Computed values

r²SCAN run on amorphous In-Zn oxide (In:Zn = 1:2), O atom (bonded to 1 In and 3 Zn; 3.76 Å from the defect) at interstitial H (charge +1; as a hydroxyl; nearest metals Zn at 2.3 Å, In at 2.5 Å, In at 2.6 Å, In at 2.8 Å and In at 2.9 Å) (remark: such values missed their lab check; a learned potential made the glass; the sign means little, as η is near 1) finished: quadrupole coupling C_Q of ¹⁷O = 2.52 MHz, field-gradient asymmetry η = 0.90
LAK on r2SCAN geometries run on non-crystalline In-Ga oxide of metal composition In:Ga = 3:1, O atom (bonded to 2 In and 1 Ga at 1.83 to 2.15 Å), defect-free, quenched sample 5 (remark: such values missed their lab check; a learned potential made the glass) finished: quadrupole coupling C_Q of ¹⁷O = 5.03 MHz
HSE06 on r2SCAN geometries run on amorphous In-Ga-Zn oxide (In:Ga:Zn = 3:1:2), O atom (bonded to 1 In, 1 Ga and 1 Zn; 2.93 Å from the defect) at an O vacancy with one H 4.4 Å away (charge -1; as H on metal; the missing O was bonded to 3 In; the metals nearest to the vacant site are In at 1.5 Å, In at 2.2 Å, Ga at 2.5 Å, In at 2.7 Å and In at 3.5 Å) (remark: such values missed their lab check; a learned potential made the glass; it may ionize in a larger cell; metals trap two of the electrons, and in HSE06 such forms are almost never as stable as charge +1; includes a lasting rearrangement of the glass; the sign means little, as η is near 1) finished: quadrupole coupling C_Q of ¹⁷O = -3.77 MHz
LAK on r2SCAN geometries run on non-crystalline In-Ga oxide of metal composition In:Ga = 2:1, O atom (bonded to 2 In and 2 Ga; 3.63 Å from the defect) at an O vacancy (charge +2; the missing O was bonded to 3 In; nearest metals In at 1.8 Å, In at 2.1 Å, In at 2.5 Å, In at 3.3 Å and Ga at 3.3 Å) (remark: such values missed their lab check; a learned potential made the glass; includes a lasting rearrangement of the glass) finished: quadrupole coupling C_Q of ¹⁷O = -3.35 MHz